Calculations on CdSnZn2Te4 (space group I-4) with r²SCAN+rVV10 yield a directionally averaged hole effective mass (harmonic mean) of 0.473 m_e.
Calculations on the (010) surface of CrNiP (space group Pnma) (7.0 Å film) with r2SCAN (remark: not the ground state) yield a γ$_{surf}$ of 1.87 J m⁻².
With PBEsol, we obtain for the (001) surface of MnSi2 (space group I4/mmm) (7.3 Å film) a WF of 4.58 eV.
With HSE06, we obtain for CsCdVCl$_6$ (space group P312, trigonal) a calculated ε(lowest unoccupied) − ε(highest occupied) of 2.883 eV and a maximum local spin moment of 1.885 μB.
With r2SCAN, we obtain for a (111) film of YbPb3 (about 8 Å thick) a DOS within ~0.2 eV of E$_F$ of 0.900 states/eV per atom.
With vdW-DF3-opt2, we obtain for ordered Rb$_{0.5}$Li$_{0.5}$Br(100) surface (space group Immm, orthorhombic) (6.4 Å film) (remark: doubtful: it includes the strain energy of another functional's geometry) a γ$_{surf}$ of 0.33 J m⁻².
Calculations on Mg$_2$YAg (space group F-43m, cubic) with HSE06 yield a calculated band gap of 0.00 eV.
With rev-vdW-DF2, we obtain for a freestanding sheet of Mg$_2$CoBr$_6$ (space group P-31m, trigonal) (1 layer) a directionally averaged hole effective mass (harmonic mean) of 3.112 m_e and a maximum local spin moment of 2.434 μB.
With HSE06, we obtain for a free-standing 2D crystal of TaGaOCl4 an a-axis lattice constant of 3.898 angstrom, a unit-cell edge length b of 7.209 angstrom and a thickness between the outermost atoms of 3.335 angstrom.
With r2SCAN, we obtain for a neutral gallium vacancy (VGa) (next to 3 As and 1 Sb) in In$_4$Ga$_3$As$_6$Sb (space group R3m, rhombohedral) (42-atom cell) an average outward displacement of the defect's nearest neighbors of -0.170 angstrom and a maximum change in position of a host atom of 0.542 angstrom.
With LDA, we obtain for the (001) surface of U2RuC2 (space group I4/mmm) (18.5 Å film) a net magnetization of 0.14 μB/atom.
With BEEF-vdW, we obtain for Ti$_6$Rh$_7$Al$_{16}$ (space group Fm-3m, cubic) a ΔH$_f$ of -0.73 eV per atom.
With r2SCAN, we obtain for the (110) surface of Ti2FeIn (space group P4/mmm) (4.1 Å film) a calculated band gap of 0.00 eV.
With LDA, we obtain for a neutral boron vacancy (VB) in MgB$_2$C$_2$ (space group Pnnm, orthorhombic) (60-atom cell) a total magnetic moment per cell of 1 μB and a maximum local spin moment of 0.183 μB.
With HSE06, we obtain for TaTiNb$_2$Zn$_{12}$ (space group I4/mmm, tetragonal) (remark: doubtful: it includes the strain energy of another functional's geometry) a ΔH$_f$ of -0.14 eV per atom.
Calculations on Lu$_2$Cu$_2$Co$_2$AsP$_3$ (space group C2, monoclinic) with PBEsol yield a ΔH$_f$ of -0.76 eV per atom.
Calculations on tantalum replacing hafnium (TaHf) in HfGe$_2$ (hafnium digermanide) (space group C2/c, monoclinic) (1 in 10) with r2SCAN yield a substitution energy E$_{sub}$ of 1.53 eV.
With PBEsol, we obtain for Rb substituting for Ba in BaSnO3 (space group Imma) (1 in 6) a calculated maximum gap around the Fermi energy of 0.840 eV and a calculated ε(lowest unoccupied) − ε(highest occupied) of 0.000 eV. When undoped BaSnO3 (perovskite, Pm-3m) is measured, the band gap is 3.1 eV.
Calculations on Ti$_2$CoPd (space group P4/mmm, tetragonal) with PBEsol yield a net magnetization of 0.06 μB/atom.
With r²SCAN+rVV10+SOC, we obtain for lead replacing phosphorus (PbP) in skutterudite iridium triphosphide (1 in 24) a substitution energy E$_{sub}$ of 3.09 eV.
With LDA, we obtain for CsCo$_2$P$_2$(101) surface (space group I4/mmm, tetragonal) (14.1 Å film) a calculated band gap of 0.00 eV.
Calculations on Al$_3$PAs$_2$ (space group P6$_3$mc, hexagonal) with vdW-DF-cx yield a directionally averaged hole effective mass (harmonic mean) of 0.328 m_e.
Calculations on TiV$_6$Mo$_5$(010) surface (space group Cmmm, orthorhombic) (19.4 Å film) with HSEsol yield a WF of 4.88 eV.
With HSE06, we obtain for BaYF$_5$ (space group C2/c, monoclinic) a calculated maximum gap around the Fermi energy of 9.563 eV and a calculated ε(lowest unoccupied) − ε(highest occupied) of 9.563 eV.